Simulation summary

| formula | case | theory | remark | distance between the attacked La and the leaving O [Å] | La–O distance (attacked atom to the molecule's O) [Å] | O–H distance (O from the molecule, H the transferred atom) [Å] | r(leaving O···transferred H) [Å] |
|---|---|---|---|---|---|---|---|
| vitreous La2Si2O7 | reaction La-O + H2O → La-OH + H-O of one molecule with one La-O bond, at one 2.36 Å bond picked for a low product, with the attacked La bonded to 7 O, and the leaving O to 3 La at angles of 109° and 110° to the bond, in the product | r2SCAN+rVV10 | a learned potential made the glass; other bonds change too; the molecule falls apart with no barrier; the attacked bond doesn't fully break | 2.60 | 2.45 | 2.83 | 0.98 |
| amorphous LaAlO3 | reaction La-O + H2O → La-OH + H-O of one molecule with one La-O bond, at one 2.48 Å bond picked as typical, with the attacked La bonded to 8 O, and the leaving O to 4 La at angles of 94°, 98° and 147° to the bond, with the molecule beside it, before it reacts | r2SCAN+rVV10 | a learned potential made the glass; other bonds change too | 2.56 | 2.72 | 1.01 | 2.54 |